DFT results

compound, case, method, remark, "change in atomic-sphere s occupancy Δn_s (same atom, with the defect minus without)"
a-InGaZnO4 at a low density of 4.75 g/cm³, "In atom (with a share of the trapped electrons; neighbours O at 2.13, 2.14, 2.18 and 2.19 Å; nearest metal Ga at 2.66 Å; 2.27 Å from the defect) at an O vacancy holding one H (charge -1; as H on metal; the missing O was bonded to 1 In and 2 Ga; nearest metals Ga at 1.6 Å, Ga at 1.8 Å, In at 2.3 Å, Zn at 3.2 Å and Zn at 3.2 Å)", r²SCAN, "a learned potential made the glass; metals trap two of the electrons, and in HSE06 such forms are almost never as stable as charge +1", 0.07